compound, symmetry, system, functional, QTAIM atomic charge of As in the ground state [e], change in As Bader charge relative to the perfect crystal [e]
zinc-blende GaAs, F-43m, "vacancy of Ga, charge -3, atom: As with 3 Ga at 2.42 Å, 2.2 Å from the defect", DFT (r2SCAN), -0.51, 0.16